Within PBEsol, Cd5Cu3 (space group I4mm) (remark: without LO-TO splitting) is found to have a highest phonon wavenumber at q = 0 (without LO–TO splitting) of 192 1/cm.